[BLYP] Zn₃Sn₃Se₅Te (No. 99) (remark: doubtful: it includes the strain energy of another functional's geometry): ΔE_f = -0.37 eV atom⁻¹